formula, space group, system, functional, result
Sc2GeHfO7, No. 8, -, MACE-MPA-0 (machine-learned potential), lowest optical phonon at the zone centre (negative if imaginary) 87.77 cm⁻¹
ScInO3, No. 194, 9 GPa, PBE, lattice constant a 3.472 Å; lattice constant c 12.10 Å; density 5.461 g/cm³; mean distance to the nearest neighbour 2.094 Å; mean distance from the In site to its 5 nearest neighbours 2.056 Å
Cu2GaAlO4, P-3m1, -, r2SCAN, shear modulus (Hill average) 76.26 GPa; Young's modulus (Hill average) 200.7 GPa; elastic constant C11 286.1 GPa; elastic constant C12 88.29 GPa; elastic constant C13 100.5 GPa
Pb2TiRuO6, No. 123, -, PBE, net moment 0.1 μB per atom